Computed values

With HISS, we obtain for Pd2CdCu3 [P4/mmm] an average DOS within approximately ±0.2 eV of the Fermi level of 0.211 states/eV per atom.
Calculations on Cu2STe [P-4m2] (+2.4% biaxial strain in the (100) plane) with hybrid DFT (HSE06) yield an average DOS within approximately ±0.2 eV of the Fermi level of 0.491 states/eV per atom and a mean Fermi velocity ⟨v_F⟩ of 5.537 10⁵ m/s.
Calculations on N1 Zr2 [Pnnm] with DFT (r2SCAN) yield an average DOS within approximately ±0.2 eV of the Fermi level of 0.443 states/eV per atom.
With optPBE-vdW, we obtain for W2VSi2Ge [Cmmm] (on the lattice of Ti2VSi2Ge) an average DOS within approximately ±0.2 eV of the Fermi level of 0.722 states/eV per atom.
Calculations on WMo8 [I4/mmm] (+3.6% biaxial strain in the (100) plane) with hybrid DFT (HSE06) yield an average DOS within approximately ±0.2 eV of the Fermi level of 0.448 states/eV per atom, a total energy per atom referenced to zero strain of 71.13 meV/atom and a ⟨σ_∥⟩ (tension positive) of 19.23 GPa.
Calculations on Ta3In [P4/mmm] with r²SCAN+SOC yield an average DOS within approximately ±0.2 eV of the Fermi level of 0.561 states/eV per atom and a mean Fermi velocity ⟨v_F⟩ of 3.647 10⁵ m/s.
With DFT (LDA), we obtain for Ba1 In2 [Imma] ((001) in-plane biaxial strain of +1.5%) an average DOS within approximately ±0.2 eV of the Fermi level of 0.227 states/eV per atom.
Calculations on Ag1 Cu4 Rh1 [P4/mmm] with rev-vdW-DF2 yield an average DOS within approximately ±0.2 eV of the Fermi level of 0.686 states/eV per atom.
Calculations on Al3 Co1 Ni1 Ru1 [P4mm] with DFT (PBEsol) yield an average DOS within approximately ±0.2 eV of the Fermi level of 0.401 states/eV per atom, a Hill shear modulus of 111.6 GPa, a Hill-averaged Young's modulus of 280.4 GPa, an elastic tensor component C11 of 296.3 GPa, an elastic tensor component C12 of 141.3 GPa and an elastic tensor component C13 of 129.2 GPa.
Calculations on Ag1 C1 Ir1 Sr2 [P4/mmm] with DFT (LDA) yield an average DOS within approximately ±0.2 eV of the Fermi level of 0.361 states/eV per atom.
With DFT (PBEsol), we obtain for scandium disilicide [Cmcm] an average DOS within approximately ±0.2 eV of the Fermi level of 0.357 states/eV per atom.
Calculations on Cu1 Pt3 [I4/mmm] with DFT (PBEsol) yield an average DOS within approximately ±0.2 eV of the Fermi level of 1.234 states/eV per atom, an intraband plasma frequency ω_p (isotropic average) of 4.946 eV, a basal-plane Drude plasma energy ħω_p of 5.208 eV, a ħω_p,c of 4.376 eV, a mean ρ_0 × λ over crystal directions of 7.534 10⁻¹⁶ Ω m² and a resistivity–mean free path product in the basal plane of 6.823 10⁻¹⁶ Ω m².
Calculations on As4 La3 Y1 [Cmmm] with hybrid DFT (HSE06) yield an average DOS within approximately ±0.2 eV of the Fermi level of 0.036 states/eV per atom, a Hill shear modulus of 47.36 GPa, a Hill-averaged Young's modulus of 116.6 GPa, a Poisson's ratio (Voigt–Reuss–Hill average) of 0.231, a longitudinal sound speed in the polycrystalline material of 4.789 km s⁻¹ and a v_t (polycrystal) of 2.831 km s⁻¹.
With vdW-DF-cx, we obtain for Ir1 Mo2 Si3 [P4/mmm] an average DOS within approximately ±0.2 eV of the Fermi level of 0.635 states/eV per atom.
With SOGGA, we obtain for Sr4AgAs [P2/m] an average DOS within approximately ±0.2 eV of the Fermi level of 0.700 states/eV per atom.
With MS0, we obtain for Cu1 Lu1 Si1 [P6₃mc] an average DOS within approximately ±0.2 eV of the Fermi level of 0.143 states/eV per atom.
Calculations on MnP-type tungsten monophosphide (under uniaxial strain of +2% in the [100] direction) with DFT (r2SCAN) yield an average DOS within approximately ±0.2 eV of the Fermi level of 0.386 states/eV per atom, a total energy per atom referenced to zero strain of 4.155 meV/atom and a uniaxial tensile stress (negative in compression) of 4.459 GPa.
With N12, we obtain for Fe2 Mn1 N1 Zn1 [P4/mmm] an average DOS within approximately ±0.2 eV of the Fermi level of 0.818 states/eV per atom, a spin polarisation in the vicinity of the Fermi level of -13.66 % and a maximum site-projected spin moment of 1.444 μB.
Calculations on Al1 Cu1 Ni1 Zr1 [F4̄3m] with DFT (LDA) yield an average DOS within approximately ±0.2 eV of the Fermi level of 0.427 states/eV per atom and a mean Fermi velocity ⟨v_F⟩ of 3.883 10⁵ m/s.
With hybrid DFT (HSE06), we obtain for Ag2 Al2 Cu2 Ir1 Ni1 [P4̄m2] an average DOS within approximately ±0.2 eV of the Fermi level of 0.330 states/eV per atom.
With DFT (PBEsol), we obtain for CoSn2 [I4/mcm] an average DOS within approximately ±0.2 eV of the Fermi level of 0.483 states/eV per atom.
With DFT (r2SCAN), we obtain for B4 Mo3 Ti1 [Pmm2] (at the lattice parameters of TiNb₃B₄) an average DOS within approximately ±0.2 eV of the Fermi level of 0.408 states/eV per atom.
Calculations on C1 Ge3 Si2 Sn2 [Amm2] (under 4 GPa pressure) with DFT (LDA) yield an average DOS within approximately ±0.2 eV of the Fermi level of 0.140 states/eV per atom.
With LDA+SOC, we obtain for Co2 Ge1 Zn2 [P3̄m1] (remark: doubtful: the average over energy may be far from the value at the Fermi level itself, and can even change the other way) an average DOS within approximately ±0.2 eV of the Fermi level of 0.620 states/eV per atom.
With SCAN, we obtain for Cr5 Ga2 Hf1 [P4̄m2] an average DOS within approximately ±0.2 eV of the Fermi level of 0.753 states/eV per atom.
Calculations on N1 S3 Y4 [Cmmm] with HISS yield an average DOS within approximately ±0.2 eV of the Fermi level of 0.308 states/eV per atom.
With hybrid DFT (HSE06), we obtain for Sc2AlGa [P4/mmm] an average DOS within approximately ±0.2 eV of the Fermi level of 0.320 states/eV per atom and a mean Fermi velocity ⟨v_F⟩ of 5.058 10⁵ m/s.
With vdW-DF3-opt2, we obtain for magnesium dicarbide [P6/mmm] (at the lattice parameters of MgB₂) an average DOS within approximately ±0.2 eV of the Fermi level of 0.435 states/eV per atom and a mean Fermi velocity ⟨v_F⟩ of 7.423 10⁵ m/s.
With r²SCAN+SOC, we obtain for Au2HgSnS3Te [Cm] an average DOS within approximately ±0.2 eV of the Fermi level of 0.063 states/eV per atom.
With hybrid DFT (HSE06), we obtain for Fe3 Mn1 [Pm3̄m] an average DOS within approximately ±0.2 eV of the Fermi level of 0.645 states/eV per atom, a spin polarisation in the vicinity of the Fermi level of -66.62 % and a maximum site-projected spin moment of 3.911 μB.
Calculations on V6MoRh [Cmmm] with LDA (VWN) yield an average DOS within approximately ±0.2 eV of the Fermi level of 0.827 states/eV per atom.
Calculations on Cu1 Ge1 Mn2 [P4/mmm] with HSEsol (remark: doubtful: it relaxed to a cell whose proportions differ from the given one's by over 8%) yield an average DOS within approximately ±0.2 eV of the Fermi level of 0.213 states/eV per atom, a spin polarisation in the vicinity of the Fermi level of 12.04 %, a Hill shear modulus of 50.58 GPa, a Hill-averaged Young's modulus of 128.0 GPa, an elastic tensor component C11 of 150.0 GPa and an elastic tensor component C12 of 34.30 GPa.